According to r²SCAN, a regular In–O linkage near the interface of an amorphous Al2O3 film on a bixbyite In2O3(001) surface (0.6 Å into the bixbyite In2O3 from interface 2, total charge 0, reaction: In-O + H2O → In-OH + H-O) (remark: one path at one site in one model; not checked against measurements) has an energy of the transition state relative to the neutral site alone and H2O in the gas of 1.11 eV and an energy of the final state relative to the neutral site alone and H2O in the gas of 0.84 eV.